DFT results

ScBiS3 (P-1); DFT (r2SCAN); directionally averaged hole effective mass (harmonic mean) 0.491 m0
tricalcium divanadate (Ca₃V₂O₈) (C2), lattice parameters set to Sr₃V₂O₈ values; DFT (r2SCAN) (remark: doubtful); directionally averaged hole effective mass (harmonic mean) 4.600 m0
BaAl₂GeO₆ (R-3); HLE16 (remark: doubtful); directionally averaged hole effective mass (harmonic mean) 2.690 m0
C₈H₆Te₂ (P2₁/c), at a pressure of 0.5 GPa; rVV10; directionally averaged hole effective mass (harmonic mean) 0.936 m0
COTe (R3m); r²SCAN+D3(BJ); directionally averaged hole effective mass (harmonic mean) 1.518 m0
CdI2-type silicon(IV) sulfide, at a pressure of 4 GPa; DFT (LDA); directionally averaged hole effective mass (harmonic mean) 0.475 m0
C₇H₃AtN₄ (P2₁), at a pressure of 1.5 GPa; rVV10; directionally averaged hole effective mass (harmonic mean) 0.917 m0
C₅N₄ (R3c), +6.75% [1-100]/[11-20] shear strain; HSE06+D3 (remark: doubtful); directionally averaged hole effective mass (harmonic mean) 3.079 m0